DFT results

Crystal  Space group  Case  Theory  Result
Sc₂Mg₅N  R-3m, no. 166  spin-orbit: if heavy  r2SCAN  ρ(300 K) for 8 nm × 8 nm wire (r2SCAN, SOC-corrected where applicable) 24.1 μΩ·cm
NaAgAl3Si  P4/nmm  spin-orbit: if heavy  r2SCAN  ρ(300 K) for 8 nm × 8 nm wire (r2SCAN, SOC-corrected where applicable) 27.0 μΩ·cm
Ba₃Nb₄O₁₂  Im-3m, no. 229  spin-orbit: if heavy  r2SCAN  ρ(300 K) for 8 nm × 8 nm wire (r2SCAN, SOC-corrected where applicable) 35.6 μΩ·cm
Sc4SiSe3  I4/mmm  -  r2SCAN  ρ(300 K) for 8 nm × 8 nm wire (r2SCAN, SOC-corrected where applicable) 31.0 μΩ·cm; τ_Drude(300 K) 12.3 fs; electrical resistivity due to phonon scattering at 77 K in the Ziman approximation, using r2SCAN with any correction for spin-orbit interaction 2.84 μΩ·cm; plasma energy ħω_p (r2SCAN) 4.13 eV; temperature coefficient of the phonon-limited resistivity at room temperature (r2SCAN, with any spin-orbit correction) 0.378 % per K; r2SCAN electrical resistivity anisotropy ratio (max/min, including any SOC correction) 1.87
Zr₄In₂N  I4₁/amd, no. 141  -  r2SCAN  ρ(300 K) for 8 nm × 8 nm wire (r2SCAN, SOC-corrected where applicable) 139.7 μΩ·cm; τ_Drude (300 K, r2SCAN, SOC-corrected where applicable) 10.9 fs; electron-phonon resistivity at 77 K in the Ziman approximation 22.79 μΩ·cm; unscreened free-carrier plasma energy (r2SCAN meta-GGA, any SOC correction included) 1.91 eV; temperature coefficient of the phonon-limited resistivity at room temperature (r2SCAN, with any spin-orbit correction) 0.358 % per K; r2SCAN electrical resistivity anisotropy ratio (max/min, including any SOC correction) 1.14
ScZrN₂  P4₂/mmc, no. 131  -  r2SCAN  ρ(300 K) for 8 nm × 8 nm wire (r2SCAN, SOC-corrected where applicable) 20.6 μΩ·cm; τ_Drude (300 K, r2SCAN, SOC-corrected where applicable) 10.2 fs; electrical resistivity due to phonon scattering at 77 K in the Ziman approximation, using r2SCAN with any correction for spin-orbit interaction 0.62 μΩ·cm; unscreened free-carrier plasma energy (r2SCAN meta-GGA, any SOC correction included) 6.29 eV; temperature coefficient of the phonon-limited resistivity at room temperature 0.485 % per K; r2SCAN electrical resistivity anisotropy ratio (max/min, including any SOC correction) 1.22
Ti2CH2  P-3m1  -  r2SCAN  ρ(300 K) for 8 nm × 8 nm wire (r2SCAN, SOC-corrected where applicable) 37.1 μΩ·cm; τ_Drude (300 K, r2SCAN, SOC-corrected where applicable) 31.6 fs; electron-phonon resistivity at 77 K in the Ziman approximation 0.88 μΩ·cm; unscreened free-carrier plasma energy (r2SCAN meta-GGA, any SOC correction included) 3.46 eV; temperature coefficient of the phonon-limited resistivity at room temperature (r2SCAN, with any spin-orbit correction) 0.482 % per K; r2SCAN electrical resistivity anisotropy ratio (max/min, including any SOC correction) 1.01
Ti₃Al₂O  P4₁32, no. 213  spin-orbit: if heavy  r2SCAN  ρ(300 K) for 8 nm × 8 nm wire (r2SCAN, SOC-corrected where applicable) 156.1 μΩ·cm